Simulation summary

According to r²SCAN, a (001)-oriented tetragonal Sr3Sc2O5Te surface [P4/mmm] (outermost layer a half-occupied layer of Te, subsurface Sr) has an E_surf of 0.7 J/m².
According to r²SCAN, the (10-1) surface of Y6PtS5 [C2/m] (ending in Y6PtS5 over Y6PtS5) has an E_surf of 0.8 J/m².
At the r²SCAN level, a (101)-oriented tetragonal BaPdAuIn2 surface [P4/nmm] (outermost layer Ba, subsurface PdIn) shows an E_surf of 0.8 J/m².
According to r²SCAN, a (001)-oriented monoclinic MgTi5O10 surface [P21/m] (outermost layer 2 O, subsurface O) has an E_surf of 0.9 J/m².
At the r2SCAN+rVV10 level, a (010)-oriented monoclinic C3H5LiO4 surface [P21/c] (outermost layer H, subsurface O) shows an E_surf of 0.3 J/m².
According to r²SCAN, a (110)-oriented L12 Pt3Ag surface [Pm-3m] (outermost layer a half-occupied layer of Pt, subsurface PtAg) has an E_surf of 1.6 J/m².
According to r2SCAN+rVV10, a (010)-oriented monoclinic C4H16I4N2O2Pb surface [P21/c] (outermost layer H, subsurface HI) has an E_surf of 0.2 J/m².
According to r²SCAN, a (001)-oriented tetragonal Sc2IrPt surface [P4/mmm] (outermost layer a half-occupied layer of Pt, subsurface Sc) has an E_surf of 1.8 J/m².